DFT results

| formula | space group | system | theory | remark | result |
|---|---|---|---|---|---|
| SiH₃N(CH₃)₂* on CO-precovered Si-terminated t-MoSi₂(112) (8.1 CO per nm²) | - | 1.24 nm² cell | RPBE//rev-vdW-DF2 | the same calculation in rev-vdW-DF2 missed its lab check on clean surfaces; the surface itself rearranges; the layer rearranges into a lower form than its reference; the layer has a lower arrangement that the search missed; may include a further rebuilding of the surface; it binds differently on the clean surface | change in adsorption energy relative to the clean surface (positive = weaker binding) 0.47 eV |
| bare tetragonal SrTiO3(001), TiO2-ended | - | ordered monolayer of the amine C8H19N (R-NH2 → RNH2*, R = octyl), 4.95 molecules per nm², 3 per cell | optB88-vdW on rev-vdW-DF2 geometries | not checked against measurements | SAM formation energy per molecule vs the unfunctionalized surface and gas-phase precursor (negative if exothermic) -1.97 eV |
| B2 Ti1 | P6/mmm | iron diffusion by exchange with a vacancy, on Ti's site, paired with a vacancy of Ti | optB86b-vdW on r²SCAN geometries | the same calculation in r2SCAN missed its lab check; may not be converged with the cell's size | E_a for diffusion at constant c_v 5.03 eV |
| RhAl | Pm-3m | Y migration by the vacancy mechanism, on Al's site, paired with a vacancy of Al, rich limits set by the pure elements or spontaneous vacancies, ignoring other compounds | RPBE on r²SCAN geometries | the same calculation in r2SCAN missed its lab check; an upper bound; diffusion in real samples may be far faster | Q with thermal equilibrium vacancies (Rh-rich limit) 1.70 eV; Q with thermal equilibrium vacancies (Al-rich limit) 3.28 eV |
| polar orthorhombic (Pca21) HfO₂ with Cr on 12.5% of the cation sites and compensating vacancies on 3.12% of the O sites | - | stress-free, one quasi-random Hf28Cr4O62 cell, uniform polarization reversal through the tetragonal structure | HSE06 on r²SCAN+rVV10 geometries | not checked against measurements; the tetragonal structure is distorted | ferroelectric switching barrier 101.0 meV per formula unit |
| Ga1 N1 | - | nearest-neighbor Fe_Ga–Mg_Ga pair, charge 0, spin 2, about Cs symmetry, nucleus: Ga with 4 N at 1.94 to 1.99 Å, 3.18 Å from the atom with the most spin, mean of 2 alike | HSE06 | the isotropic part lacks core polarization | isotropic hyperfine parameter a(⁶⁹Ga) 11.8 MHz; dipolar hyperfine coupling T(⁶⁹Ga) (A∥ = A_iso + 2T) 0.67 MHz |
| reaction Ir(CH2CHCHCH2)(Cp)* → Ir(cyclo[CCHCHCHCH])(CH2CHCHCH2)* + H* on Ir(100) | - | - | harmonic transition-state theory on RPBE//rev-vdW-DF2 | - | log10 of the reactive uptake coefficient per gas-surface collision at T = 300 °C -8.4 |
| formation of 2 H* from surface-bound H₂ on the (110) facet of Mo with PF₃ already adsorbed at an areal density of 3.6 nm⁻² | - | 1.12 nm² cell | harmonic transition-state theory on RPBE//rev-vdW-DF2 | it may split as it lands | log10 k_fwd (s⁻¹) at 200 °C 8.9; log10 k_fwd (s⁻¹) at 300 °C 9.6; log10 k_fwd (s⁻¹) at 400 °C 10.2 |
| SiO₂ on the {0001} faces of 4H-SiC | - | Si atom (bonded to 3 C at 1.85 to 1.88 Å and 1 P at 2.18 Å; bonded to the added P; 1.4 Å into the 4H-SiC from the interface at the C face (000-1) of 4H-SiC) at a C dangling bond (backed by three Si) with P in place of the C (charge 0; 0.3 Å into the 4H-SiC from the interface at the C face (000-1) of 4H-SiC) in a stack | r²SCAN ΔSCF on HSE06 geometries | atoms' shifts narrowly missed their lab check; one small model of the interface; the frozen core made Si's shifts 12% too large in test molecules | defect-induced shift in the Si 2p binding energy of the same atom -0.13 eV |
| amorphous In-Zn oxide (In:Zn = 5:1) | - | In atom (bonded to 6 O; 3.82 Å from the defect) at an O vacancy holding two H (charge +2; as one H on metal and a hydroxyl; the missing O was bonded to 2 In and 1 Zn; nearest metals Zn at 1.9 Å, In at 2.3 Å, In at 2.5 Å, Zn at 2.7 Å and In at 3.4 Å) | r2SCAN | such values missed their lab check, which had only other elements; a learned potential made the glass | indium-115 quadrupolar coupling C_Q -113 MHz; asymmetry parameter η of the electric field gradient tensor 0.75 |
| Pca2₁ Hf₀.₅Zr₀.₅O₂ with 6.25% Sc on cation sites and 3.12% Cl on anion sites | - | stress-free, one quasi-random Hf15Zr15Sc2O62Cl2 cell | r²SCAN+rVV10 | - | average Born effective charge of Sc 3.92 e; average Born effective charge of Hf 5.25 e; average Born effective charge of Zr 5.31 e; average Born effective charge of O -2.64 e; average Born effective charge of Cl -1.16 e |
| monoclinic HfO₂(001) hydroxylated to 7.6 bridging OH/nm² | - | reaction O-AlEt2* + H2O → O-AlEt(OH)* + C2H6 (co-reactant's ligand exchange; following O-H* + AlEt3 → O-AlEt2* + C2H6; the grafted Al is bonded to two O of the surface), 1.06 nm² cell | HSE06-D3(BJ)//r²SCAN+rVV10 | r2SCAN+rVV10 missed its lab check on barriers; the barrier may be largely the molecule's release from another site | E_act (adsorbed reactants → TS) 0.76 eV; transition-state energy relative to the separated reactants -0.16 eV; reverse barrier from the adsorbed products 2.35 eV |